Computed values

At the r²SCAN level, W incorporated on the Sc sublattice (W_Sc) (next to 3 C) in Sc8C3O in R-3m, rhombohedral (1 out of 16) shows a unit-cell parameter a of 6.537 Å, a unit-cell edge length c of 16.00 Å, an average nearest-neighbor distance at the 3-coordinate dopant site of 2.054 Å and an atomic volume change ΔΩ/Ω0 of -3.084 %.
According to r2SCAN+rVV10, a neutral missing As atom (v_As) (site 2 of 7) in In7GaPAs7 in P1, triclinic (32-atom supercell, referenced to the pure elements) (remark: doubtful: it includes the strain energy of another functional's geometry) has a defect formation energy of 2.87 eV.
At the LDA level, Fe2Co3 in R-3m, rhombohedral (remark: not the ground state) shows a magnetic moment per atom of 1.56 μB/atom.
At the HSE06 level, Ag incorporated on the Au sublattice (Ag_Au) in BaYAu2 in P4/mmm, tetragonal (1 out of 16) shows a N(E) within ~0.4 eV of EF of 0.671 states/eV per atom.
At the PBEsol level, Hf3Nb3CoSb2 in P-62m shows a C33 of 231.4 GPa, a C44 of 82.04 GPa, an ω_max(Γ) of the simulation cell of 234.1 1/cm, a Poisson's ratio (Hill) of 0.300, a longitudinal wave speed cL in a polycrystal of 4.824 km s⁻¹ and a transverse elastic wave velocity in the polycrystal of 2.577 km s⁻¹.
According to r²SCAN, Se substituting for Te (site 2 of 2) in CaAl2Te4 in Cccm (1 in 16) has a unit-cell parameter a of 6.723 Å, a lattice parameter b of 11.49 Å, a unit-cell edge length c of 11.53 Å, an average nearest-neighbor distance at the 2-coordinate dopant site of 2.427 Å and an atomic volume change ΔΩ/Ω0 of -1.236 %.
According to HSE06, a neutral Cu interstitial in SnSi7C2Ge6 in Imm2 (32-atom cell) has a N(E) within ~0.4 eV of EF of 0.149 states/eV per atom.
At the HSE06 level, a neutral H interstitial in Rb2ScInCl6 in R-3 (30-atom cell) shows a largest host-atom relaxation distance of 1.248 Å.
At the r2SCAN+D3(BJ) level, a 2D sheet of NbWSnS6 in Cm, monoclinic (2-layer stack) shows an average distance from each atom to its closest neighbor of 2.459 Å, a separation of the outermost nuclei along the surface normal of 9.349 Å and a mean layer spacing of 6.117 Å.
According to rev-vdW-DF2, a Mg6Pd2Zn(11-20) slab in P-3m1, trigonal (film thickness 4.6 Å) has a computed band gap Eg of 0.00 eV.
At the PBEsol level, the (110) surface of CaPtPdIn in F-43m (4.7 Å film) shows a vacuum work function of 3.12 eV.
At the PBEsol level, Pb incorporated on the In sublattice (Pb_In) (site 3 of 3) in Sc4In3N7 in Imm2, orthorhombic (1 out of 6) shows a computed widest gap in the density of states around EF of 0.605 eV and a computed E_LUMO − E_HOMO of 0.000 eV.
At the r²SCAN level, a neutral In vacancy (5-fold site) in BaMgIn3 in I4mm (25-atom cell, from the pure elements) shows a defect formation energy of 1.59 eV.
At the rev-vdW-DF2 level, V3S2 in I4/mmm (remark: doubtful: it includes the strain energy of another functional's geometry) shows a formation energy from the elements of -0.83 eV per atom.
At the r²SCAN level, Cu3Ga in Pmmn, orthorhombic shows an atomic volume of 12.1 Å³/atom.
According to PBEsol, In substituting for Mg in Mg4YPt2 in P42/mnm (1 in 32) has a ΔE_sub of -0.19 eV.
At the r2SCAN+D3(BJ) level, a HgZn2S2Se(11-20) slab in R3m, rhombohedral (film thickness 9.8 Å) shows an ionization potential of 5.69 eV.
According to r²SCAN, a neutral P interstitial in In6PAs3Sb2 in P-4m2 (24-atom cell) has a largest host-atom relaxation distance of 1.137 Å.
According to HISS, Cd incorporated on the Hg sublattice (Cd_Hg) (site 2 of 3) in Hg3Zn2Se5 in Cm, monoclinic (1 out of 9) has a computed widest gap in the density of states around EF of 0.914 eV and a computed E_LUMO − E_HOMO of 0.914 eV.
At the r2SCAN+rVV10 level, a CaYSeS(11-20) slab in R3m, rhombohedral (film thickness 9.9 Å) shows a N(E) within ~0.2 eV of EF of 0.530 states/eV per atom.
At the r²SCAN level, a (110) film of ZrTiCu (about 9 Å thick) shows a computed band gap Eg of 0.00 eV.
According to MACE-MPA-0+D3(BJ) (machine-learned potential), a neutral missing Zn atom (v_Zn) in Mg3ZnO4 in P-43m, cubic (32-atom supercell, referenced to the pure elements) has a defect formation energy of 4.92 eV.
According to HSE06+D3, a 2D sheet of GaAlSeS in P3m1, trigonal (2-layer stack) has a computed band gap Eg of 2.30 eV.
According to r²SCAN, an AuAg3(010) slab in C2/m, monoclinic (film thickness 8.6 Å) has a N(E) within ~0.2 eV of EF of 0.288 states/eV per atom.